DFT results

We ran DFT (LDA) on TiZnGa [P-6m2] and found that its volume is 14.3 Å³/atom. We ran DFT-PBEsol on InGaNAs [Pmn2₁, #31] and found that its volume is 18.6 Å³/atom. We ran hybrid DFT (HSE06) on Ba₂AuAs [R3m, #160] (remark: doubtful: it includes the strain energy of another functional's geometry) and found that its energy relative to the Fm-3m structure is 44.17 meV/atom. We ran MACE-MPA-0+D3(BJ) (machine-learned potential) on AlIn₃GeO₈ [Cm, #8] and found that its shear modulus (Hill average) is 48.60 GPa, its Young's modulus (Hill average) is 126.3 GPa, its Poisson's ratio (Hill average) is 0.299, its longitudinal speed of sound in a polycrystal is 5.363 km/s, its transverse speed of sound in a polycrystal is 2.872 km/s and its elastic Debye temperature is 412.6 K. We ran DFT-PBEsol on Na₂YBiTe₄ [P2/m, #10] (biaxially strained by -1% in the (100) plane) and found that its volume is 31.1 Å³/atom. When ordered CaSe₀.₅Te₀.₅ [P-6m2, #187] is calculated with DFT-PBEsol, the calculated band gap is 2.02 eV. As measured, SrSiO3 (C2/c) has a static permittivity of 7 (approximate value). When α-strontium metasilicate [C2/c, #15] is calculated with DFT (r2SCAN), the static dielectric constant is 7.2. We ran TM on MgNi₂Al [P4/mmm, #123] and found that its density of states within about 0.4 eV of the Fermi level is 0.505 states/eV per atom. We ran DFT-PBEsol on MgCd5S6 [Cm] and found that its highest zone-centre vibration of the computed cell is 335.1 cm⁻¹ and its energy of mixing from CdS and MgS in the F-43m structure is 0.395 meV/atom. When ordered In₀.₂₅Al₀.₇₅P [Amm2, #38] (under 6 GPa) is calculated with DFT-PBEsol (remark: without LO-TO splitting), the highest zone-center phonon is 470 cm-1. When Mg₂BN₂Br [C2/c, #15] is calculated with WC, the volume is 15.4 Å³/atom. When MoRh₅ [P-62m, #189] is calculated with DFT-PBEsol, the resistivity times mean free path, ρλ (in the basal plane) is 10.10 10⁻¹⁶ Ω m², the resistivity times mean free path, ρλ (along c) is 4.841 10⁻¹⁶ Ω m², the Poisson's ratio (Hill average) is 0.301, the longitudinal speed of sound in a polycrystal is 6.279 km/s, the transverse speed of sound in a polycrystal is 3.348 km/s and the elastic Debye temperature is 465.2 K. We ran DFT (r2SCAN) on TiAl₂Si₂ [P-3m1, #164] and found that its calculated band gap is 0.00 eV. When LiNbOsPb [F-43m] (on the lattice of LiNbOsSn) is calculated with MACE-MPA-0+D3(BJ) (machine-learned potential), the lowest optical phonon at the zone centre (negative if imaginary) is 173.6 cm⁻¹. When LuInO₃ [P2₁/m, #11] is calculated with hybrid DFT (HSE06), the calculated smallest direct gap is 3.778 eV. We ran DFT-PBEsol on Sc₃Al [I4/mmm, #139] and found that its density is 3.202 g/cm³, its mean distance to the nearest neighbour is 3.042 Å, its lattice constant a is 4.302 Å, its lattice constant c is 9.070 Å and its mean distance from the Al site to its 12 nearest neighbours is 3.098 Å. We ran PET-OMat-S (machine-learned potential) on Ru5Ni [P-6m2] (+3.6% uniaxial strain along [1-100], other dimensions held) (remark: without LO-TO splitting) and found that its highest zone-center phonon is 247 cm-1. When Ti₄CN₃ [Pmmm, #47] is calculated with HISS, the density of states within about 0.2 eV of the Fermi level is 0.293 states/eV per atom. We ran MS1 on RbKLi2Se2 [P4mm] and found that its formation energy is -1.29 eV/atom. We ran MACE-MPA-0 (machine-learned potential) on ZnIn₂S₂TeSe [P1, #1] and found that its formation energy is -0.56 eV/atom. We ran PET-OMat-S (machine-learned potential) on ordered InAs₀.₂₅Sb₀.₇₅ [I-42m, #121] and found that its volume is 34.7 Å³/atom. When Sc₂SeP [R-3m, #166] is calculated with SCAN, the formation energy is -1.83 eV/atom. We ran optB88-vdW on NbAuPd [Cmme, #67] and found that its density of states within about 0.2 eV of the Fermi level is 0.640 states/eV per atom. We ran PET-OMat-S+D3(BJ) (machine-learned potential) on BaSb2O6 [Pbam] (remark: without LO-TO splitting) and found that its highest zone-center phonon is 727 cm-1. When Sr₂PtH₄ [I4/mmm, #139] is calculated with DFT (r2SCAN), the hole mass (harmonic mean over directions) is 0.523 m_e. We ran SevenNet-l3i5 (machine-learned potential) on CoPt2Ni [P4/mmm] (remark: without LO-TO splitting) and found that its highest zone-center phonon is 257 cm-1. Measurements on unstrained La2S3 (phase not stated) find a refractive index of 2.85 (at 589 nm). Measurements on unstrained La2S3 (γ, Th3P4-defect structure, I-43d) find an electronic permittivity of 7. When La₂S₃ (lanthanum sulfide) [R-3, #148] (in the Lu₂S₃ lattice) is calculated with DFT (r2SCAN), the mean electronic relative permittivity is 6.271, the long-wavelength refractive index (mean over directions) is 2.504 and the birefringence (extraordinary less ordinary index) is -0.137. When HgAl₂ [Fm-3m, #225] (in the AuAl₂ lattice) is calculated with DFT-PBEsol, the lowest optical phonon at the zone centre (negative if imaginary) is 250.7 cm⁻¹. We ran DFT-PBEsol on HfRuCoZn [F-43m] and found that its elastic Debye temperature is 335.5 K. We ran DFT (r2SCAN) on Sr₂IrRuFe₂Si₄ [C222, #21] (remark: doubtful; without LO-TO splitting) and found that its highest zone-center phonon is 422 cm-1. We ran DFT-PBEsol on LaLuCu2O2Se2 [P4mm] (+2% biaxial strain in the (100) plane, other dimensions held) (remark: doubtful) and found that its static dielectric constant is 25.9. We ran WC on Zn₆SeTe₅ [P-4m2, #115] and found that its electron effective mass is 0.08 m_e.